Calculations on Mg on Si's site in beta-Si3N4 (space group P63/m) (charge 0, spin 1, about Cs symmetry, nucleus: N with 3 Si at 1.74 to 1.77 Å, 2.84 Å from the atom with the most spin, mean of 2 alike) with DD-PBE0 on HSE06 geometries yield a ¹⁴N Fermi contact hyperfine constant of 3.08 MHz, a nitrogen-14 anisotropic hyperfine parameter (A∥ − a)/2 of 2.49 MHz, a ¹⁴N nuclear quadrupole coupling constant of -1.49 MHz and a Voronoi spin population of the atom of 0.086 electrons.
Calculations on interstitial Ga in wurtzite GaN (space group P63mc) (charge +2, spin 1/2, about C3v symmetry, nucleus: N with 4 Ga at 1.93 to 1.95 Å, 5.85 Å from the atom with the most spin, mean of 3 alike) with DD-PBE0 on HSE06 geometries yield a ¹⁴N Fermi contact hyperfine constant of 3.33 MHz, a nitrogen-14 anisotropic hyperfine parameter (A∥ − a)/2 of 0.39 MHz and a Voronoi spin population of the atom of 0.008 electrons.